Computed values

An As_N center (site 3 of 3) in Hf3ZrN3 (R3m) (1 in 12) was studied in DFT (PBEsol), where its density of states within about 0.4 eV of the Fermi level equals 0.437 states/eV per atom.
Within MS-B86bl, PdSnTe4 (P21/c) is found to have a density of states within about 0.4 eV of the Fermi level of 0.526 states/eV per atom.
A neutral Nb vacancy in Ta3Nb3Pt2 (R32) (32-atom cell) was studied in HISS, where its density of states within about 0.4 eV of the Fermi level equals 0.618 states/eV per atom.
A neutral Pd_i center in RhPd3Ge4 (Pm) (32-atom cell) was studied in hybrid DFT (HSE06), where its density of states within about 0.4 eV of the Fermi level equals 0.208 states/eV per atom.
Within N12, MnCo2Ge (Fm-3m) is found to have a density of states within about 0.4 eV of the Fermi level of 0.411 states/eV per atom, a spin polarisation near the Fermi level of 57.72 % and a largest spin moment on one atom of 2.993 μB. Experiment gives it an ordered moment of 3.6 μB (L21, for Mn).
NbRuIr2 (P4/mmm) was studied in DFT (r2SCAN), where its density of states within about 0.4 eV of the Fermi level equals 0.658 states/eV per atom.
RuB2 (Pmmn) was studied in hybrid DFT (HSE06), where its density of states within about 0.4 eV of the Fermi level equals 0.141 states/eV per atom.
Ta4CuGa (P4/mcc) was studied in GAM, where its density of states within about 0.4 eV of the Fermi level equals 0.728 states/eV per atom.
Sc4InGaN2 (P-6m2) was studied in DFT (r2SCAN), where its density of states within about 0.4 eV of the Fermi level equals 0.473 states/eV per atom.
A Sn_Ga center in TiIr2Ga (P4/mmm) (1 in 8) was studied in HSE03, where its density of states within about 0.4 eV of the Fermi level equals 0.358 states/eV per atom.
Within WC, Sc2Pt3Al (R-3m) is found to have a density of states within about 0.4 eV of the Fermi level of 0.589 states/eV per atom.
Within SOGGA, TaMoSi2C4 (P3m1) is found to have a density of states within about 0.4 eV of the Fermi level of 0.371 states/eV per atom.
A S_N center (next to 3 Mo and 3 V) in V3Mo5N8 (P-3m1) (1 in 16) was studied in SG4, where its density of states within about 0.4 eV of the Fermi level equals 0.482 states/eV per atom.
Within OFR2, a Ti_Sc center (10-fold site) in Sc3FeSi3 (C2/m) (1 in 18) is found to have a density of states within about 0.4 eV of the Fermi level of 0.632 states/eV per atom.
Within DFT (PBEsol), a Zn_Au center in CaPd2Au4 (I4/mmm) (1 in 16) is found to have a density of states within about 0.4 eV of the Fermi level of 0.353 states/eV per atom.
Within r²SCAN+SOC, a Re_W center (site 2 of 2) in TaW3Mo4 (Pmmm) (1 in 12) is found to have a density of states within about 0.4 eV of the Fermi level of 0.438 states/eV per atom.
Ca2TiIr3 (P6_3/mmc) was studied in HSEsol, where its density of states within about 0.4 eV of the Fermi level equals 0.510 states/eV per atom.
Within TM, a neutral v_Pd center (next to 8 Pd and 4 Ti) in ScTiPd6 (P4/mmm) (32-atom cell) (remark: doubtful) is found to have a density of states within about 0.4 eV of the Fermi level of 0.492 states/eV per atom.
A neutral v_Ge center in Ba4Ga3Ge (Pmm2) (32-atom cell) was studied in SOGGA11, where its density of states within about 0.4 eV of the Fermi level equals 0.874 states/eV per atom.
Pt3In2 (P63/mmc) was studied in HISS (remark: doubtful), where its density of states within about 0.4 eV of the Fermi level equals 0.142 states/eV per atom.
Nb2CP (P63/mmc) was studied in WC, where its density of states within about 0.4 eV of the Fermi level equals 0.347 states/eV per atom.
Sr3PtAlIn2Sn2 (Amm2) was studied in r²SCAN-L, where its density of states within about 0.4 eV of the Fermi level equals 0.446 states/eV per atom and its energy of mixing from Sr3PtIn3Sn2 and Sr3PtAl3Sn2 in the P-62m structure equals 2.723 meV/atom.
Rh2Ni2AsP (P4mm) was studied in hybrid DFT (HSE06), where its density of states within about 0.4 eV of the Fermi level equals 0.104 states/eV per atom.
Within MS-PBEl, a Na_Pt center (site 1 of 2) in D024 TiPt3 (2.78% Na) (remark: doubtful: the average over energy may be far from the value at the Fermi level itself, and can even change the other way) is found to have a density of states within about 0.4 eV of the Fermi level of 0.484 states/eV per atom.